DFT results

## a-SiO2 (4.1 OH/nm²), band of the Si-O stretch of OH bonded to Mo and Si (one mode per cell) at the reacting site before the step O-H* + O-MoCl4* → (O)2MoCl3* + HCl (earlier: MoCl5 binds at O-H and loses Cl as HCl), supercell cross-section 1.5 nm²
DFT-PBEsol results
remark: such values missed their lab check in r2SCAN+rVV10; one small patch, and a learned potential made the glass; less sure, as it couples to atoms that were held
harmonic wavenumber: 811 cm-1